Simulation summary

crystal; system; theory; magnetic moment within the Mo's atomic spheres (at 13.22 fs) [μB]; magnetic moment within the Mo's atomic spheres (at 23.97 fs) [μB]; magnetic moment within the Mo's atomic spheres (at 37.17 fs) [μB]; magnetic moment within the Mo's atomic spheres (at 52.57 fs) [μB]; magnetic moment within the Mo's atomic spheres (at 67.97 fs) [μB]; magnetic moment within the Mo's atomic spheres (at 85.57 fs) [μB]
clean Mo(110) surface after addition of 21.5 H/nm²; recoil ejection of Mo from the surface, Mo launched straight out along the surface normal, E_recoil = 10.13 eV, 10×Mo-Mo + 4×Mo-H bonds, 1.17 Å under the highest atom, A = 0.84 nm², T = 0 K, one run; r2SCAN molecular dynamics; 0.00; 2.11; 2.97; 3.34; 3.28; 3.67